Formula, Space group, Method, Remark, Result
monoclinic Ca2Ir2ZnSn3, "Cm, no. 8", r²SCAN, -, Sn 5p PDOS per atom integrated over occupied states 3.1; occupied Sn 5p band center relative to the Fermi level -3.20 eV
cubic Sc6In2O, "Fm-3m, no. 225", r²SCAN, -, "ħω_p (intraband, unscreened) 2.08 eV; lowest plasmon energy 12.92 eV; solar absorptance of an opaque sample 49 %; fraction of daylight transmitted by a 10-nm-thick film 29 %; ⟨ε2^inter⟩ (800–2500 nm) 27"
tetragonal Mo3Si4, "I4/mmm, no. 139", r²SCAN, -, volume 13.7 Å³/atom
Mn7(PO4)6, P-1, r2SCAN+U, -, elastic stiffness C44 28.7 GPa; elastic stiffness C55 47.6 GPa; elastic stiffness C66 39.1 GPa; elastic stiffness C14 -19.1 GPa; elastic stiffness C15 8.1 GPa; elastic stiffness C16 1.0 GPa
trigonal SrHgNpBr6, "P312, no. 149", HSE06, -, calculated direct gap Eg^dir 1.16 eV
monoclinic Bi3Te2S2, "C2/m, no. 12", r2SCAN+rVV10, -, elastic stiffness C11 61.9 GPa; elastic stiffness C12 26.3 GPa; elastic stiffness C13 18.4 GPa; elastic stiffness C22 31.3 GPa; elastic stiffness C23 34.1 GPa; elastic stiffness C33 51.4 GPa
rhombohedral SrAu5, "R32, no. 155", r²SCAN, -, nearest-neighbour spacing d(Au–Au) 2.79 angstrom; distance between the nearest strontium and gold atoms 3.07 angstrom
tetragonal Ti2Mn2Fe2GeSi, "P-4m2, no. 115", r²SCAN, "metallic, and in good metals electrons carry most of the heat", B/G ratio 2.84; vl 5.35 km s⁻¹; shear-wave speed cs 2.62 km s⁻¹; mean acoustic wave velocity 2.94 km s⁻¹; TD 369 K; amorphous limit of the lattice thermal conductivity 1.1 W/(m·K)